Calculated properties

1. InGaZnO4 (amorphous, 6.9 surface OH per nm²), C atom (in C4H13HfN2O; bonded to 3 H and N; one of 4 alike) of the adsorbed product of the step O-Hf(NMe2)3* + H2O → O-Hf(NMe2)2(OH)* + HNMe2 (earlier: Hf(NMe2)4 binds at O-H and loses NMe2 as HNMe2), areal coverage of 0.86 per square nanometer: HSE06 ΔSCF on r2SCAN+rVV10 geometries (remark: its lab check passed, but had no case like this; one small patch, and a learned potential made the glass; the surface is metastable, as it has a lower form; the product may have lower forms) C 1s BE (vs. E_vac of the adsorbate-free surface, one-point calibration to experiment) 290.64 eV
2. CoAl (Pm-3m), He trapped at a vacancy of Al, He next to 8 Co and 6 Al: PBEsol on rescaled r2SCAN geometries (remark: not checked against measurements; run without spin, though r2SCAN would give the crystal moments) Eb of interstitial He to the vacancy (no ZPE, Eb > 0 for attraction) 3.41 eV, He–vacancy binding energy (relative to interstitial He, positive for attraction, with r2SCAN ZPE correction) 3.42 eV
3. non-polar orthorhombic (Pbcn) HfO2 with Sr on 3.12% of the cation sites and Mo on 3.12% of the cation sites, stress-free, one quasi-random Hf30SrMoO64 cell: PBEsol (remark: not checked against measurements) shortest pseudocubic lattice parameter 4.928 Å, median of the three pseudocubic lattice parameters 5.196 Å, longest pseudocubic axis 5.693 Å
4. MgZnO2 (Pmc21) with Nb on 12.5% of the Zn sites (2.6×10²¹ cm⁻³), ordered alloy, periodic array of neutral dopants, at the undoped r2SCAN lattice, site symmetry m, no spin-orbit coupling: LAK on r2SCAN geometries (remark: not checked against measurements; the host is distorted throughout the cell; another form is close in energy, and other methods may prefer it; the conduction band edge is ill-defined) dopant-induced shift of the lowest split conduction-band-edge level in the minority spin channel -0.846 eV, spectral weight of the lowest level of the split conduction band edge (minority spin) 53 %, ΔE_CBM (doped − undoped, 2nd-lowest sublevel, minority spin) 1.326 eV, spectral weight of the second-lowest CBM-derived level (minority spin) 33 %